Calculated properties

Compound	Symmetry	System	Method	Bader charge of Mg (mean over 2 atoms 3.2 Å from the defect's centre) [e]	Bader charge of Mg (mean over 2 atoms 4.4 Å from the defect's centre) [e]
MgO	Fm-3m	Pt on Mg's site, charge -2	r2SCAN	1.66	1.66